According to r2SCAN+rVV10, Rb₃(OH)₃·2H₂O (P1) has a density of 3.15 g/cm³ and a cohesive energy of 3.55 eV/atom.